- 4H-SiC, P–B complex (PSi–BC), 4H polytype, charge +1, spin 1/2, on the quasi-cubic site of C and the quasi-cubic site of Si, about C1 symmetry, nucleus: C with 4 Si at 1.89 to 1.91 Å, 3.07 Å from the atom with the most spin, mean of 2 alike: PBEsol on HSE06 geometries A_iso(¹³C) 8.61 MHz, dipolar ¹³C hyperfine coupling constant T (A∥ = a_iso + 2T) 8.89 MHz, Voronoi spin population of the atom 0.083 electrons
- cubic diamond (C), substitutional Au impurity (AuC), charge 0, spin 3/2, about Td symmetry, nucleus: C with 4 C at 1.49 to 1.56 Å, 2.59 Å from the atom with the most spin, mean of 12 alike: PBEsol on HSE06 geometries A_iso(¹³C) -2.21 MHz, dipolar ¹³C hyperfine coupling constant T (A∥ = a_iso + 2T) 0.62 MHz, Voronoi spin population of the atom 0.017 electrons